* (112)-oriented Y2Ge5 surface (Pmmn): DFT-r2SCAN (remark: on (112), C next to Y, H to Ge and Y) energy barrier for CH4 dissociation from the molecularly adsorbed state (r²SCAN) 1.52 eV, r2SCAN CH4(g) dissociative chemisorption barrier 1.225 eV, DFT-r2SCAN energy of side-by-side CH4 dissociation products 1.08 eV, transition-state (TS) energy for CH4 splitting at the r2SCAN level 1.22 eV
* (110)-oriented Ag3InGa2Se6 surface (I-4): DFT-r2SCAN (remark: on the Ag3In2GaSe6 side of (110), C next to Ga, H to Ga and Se) energy barrier for CH4 dissociation from the molecularly adsorbed state (r²SCAN) 1.86 eV, r2SCAN CH4(g) dissociative chemisorption barrier 1.736 eV, transition-state (TS) energy for CH4 splitting at the r2SCAN level 1.74 eV
* (110)-oriented Cs2NiO2 surface (I4/mmm): DFT-r2SCAN (remark: on (110), C next to Cs and Ni, H to Cs, Ni and O) energy barrier for CH4 dissociation from the molecularly adsorbed state (r²SCAN) 1.67 eV, r2SCAN CH4(g) dissociative chemisorption barrier 1.566 eV, transition-state (TS) energy for CH4 splitting at the r2SCAN level 1.57 eV
* GdNbO4 (C2/c), (010) surface: DFT-r2SCAN (remark: on (010), C next to Gd, H to O) energy barrier for CH4 dissociation from the molecularly adsorbed state (r²SCAN) 2.11 eV, r2SCAN CH4(g) dissociative chemisorption barrier 1.992 eV, DFT-r2SCAN energy of side-by-side CH4 dissociation products 1.98 eV, transition-state (TS) energy for CH4 splitting at the r2SCAN level 1.99 eV
* In2AsP (P-4m2), (112) surface: DFT-r2SCAN (remark: on (112), C next to In, H to P) energy barrier for CH4 dissociation from the molecularly adsorbed state (r²SCAN) 1.68 eV, r2SCAN CH4(g) dissociative chemisorption barrier 1.578 eV, DFT-r2SCAN energy of side-by-side CH4 dissociation products 0.22 eV, transition-state (TS) energy for CH4 splitting at the r2SCAN level 1.58 eV
* (131)-oriented YNiGe2 surface (Cmcm): DFT-r2SCAN (remark: on (131), next to Ni) energy barrier for CH4 dissociation from the molecularly adsorbed state (r²SCAN) 1.22 eV, r2SCAN CH4(g) dissociative chemisorption barrier 1.008 eV, transition-state (TS) energy for CH4 splitting at the r2SCAN level 1.01 eV
* (110)-oriented VSiO3 surface (C2/c): DFT-r2SCAN (remark: on (110), next to V) energy barrier for CH4 dissociation from the molecularly adsorbed state (r²SCAN) 0.65 eV, r2SCAN CH4(g) dissociative chemisorption barrier 0.318 eV, transition-state (TS) energy for CH4 splitting at the r2SCAN level 0.32 eV
* (211)-oriented HfZr2Si2 surface (P4/mbm): DFT-r2SCAN (remark: on (211), next to Hf and Zr) energy barrier for CH4 dissociation from the molecularly adsorbed state (r²SCAN) 0.50 eV, r2SCAN CH4(g) dissociative chemisorption barrier 0.01 eV, DFT-r2SCAN energy of side-by-side CH4 dissociation products -1.22 eV, transition-state (TS) energy for CH4 splitting at the r2SCAN level 0.01 eV
* Zr3Cu3Sn3H2 (P-62m), (30-32) surface: DFT-r2SCAN (remark: on (30−32), C next to Zr, H to Cu and Zr) energy barrier for CH4 dissociation from the molecularly adsorbed state (r²SCAN) 0.79 eV, r2SCAN CH4(g) dissociative chemisorption barrier 0.476 eV, DFT-r2SCAN energy of side-by-side CH4 dissociation products -0.18 eV, transition-state (TS) energy for CH4 splitting at the r2SCAN level 0.48 eV
* (100)-oriented Ta3B2 surface (P4/mbm): DFT-r2SCAN (remark: on (100), next to Ta) energy barrier for CH4 dissociation from the molecularly adsorbed state (r²SCAN) 0.53 eV, r2SCAN CH4(g) dissociative chemisorption barrier 0.234 eV, DFT-r2SCAN energy of side-by-side CH4 dissociation products -1.99 eV, transition-state (TS) energy for CH4 splitting at the r2SCAN level 0.23 eV
* (10-14)-oriented Nb3O surface (R-3c): DFT-r2SCAN (remark: on (10−14), next to Nb) energy barrier for CH4 dissociation from the molecularly adsorbed state (r²SCAN) 0.27 eV, r2SCAN CH4(g) dissociative chemisorption barrier 0.056 eV, DFT-r2SCAN energy of side-by-side CH4 dissociation products -1.27 eV, transition-state (TS) energy for CH4 splitting at the r2SCAN level 0.06 eV
* (001)-oriented Ca2Zn3Ga surface (Cm): DFT-r2SCAN (remark: on the first side of (001), C next to Ca, H to Ca and Zn) energy barrier for CH4 dissociation from the molecularly adsorbed state (r²SCAN) 1.36 eV, r2SCAN CH4(g) dissociative chemisorption barrier 1.196 eV, DFT-r2SCAN energy of side-by-side CH4 dissociation products 0.77 eV, transition-state (TS) energy for CH4 splitting at the r2SCAN level 1.20 eV
* (121)-oriented Tb3Cu4Sn2Ge2 surface (Immm): DFT-r2SCAN (remark: on (121), C next to Tb, H to Ge and Tb) energy barrier for CH4 dissociation from the molecularly adsorbed state (r²SCAN) 1.47 eV, r2SCAN CH4(g) dissociative chemisorption barrier 1.169 eV, transition-state (TS) energy for CH4 splitting at the r2SCAN level 1.17 eV
* (103)-oriented Ce2InO2 surface (I4/mmm): DFT-r2SCAN (remark: on (103), C next to Ce, H to Ce and In) energy barrier for CH4 dissociation from the molecularly adsorbed state (r²SCAN) 1.15 eV, r2SCAN CH4(g) dissociative chemisorption barrier 0.98 eV, transition-state (TS) energy for CH4 splitting at the r2SCAN level 0.98 eV
* Ga2Ti7O6 (C2/m), (20-1) surface: DFT-r2SCAN (remark: on the O side of (20−1), next to Ti) energy barrier for CH4 dissociation from the molecularly adsorbed state (r²SCAN) 0.58 eV, r2SCAN CH4(g) dissociative chemisorption barrier 0.444 eV, transition-state (TS) energy for CH4 splitting at the r2SCAN level 0.44 eV
* (010)-oriented Sr3Zn3Al2 surface (Cmcm): DFT-r2SCAN (remark: on (010), C next to Sr, H to Al and Sr) energy barrier for CH4 dissociation from the molecularly adsorbed state (r²SCAN) 1.35 eV, r2SCAN CH4(g) dissociative chemisorption barrier 1.203 eV, DFT-r2SCAN energy of side-by-side CH4 dissociation products 0.67 eV, transition-state (TS) energy for CH4 splitting at the r2SCAN level 1.20 eV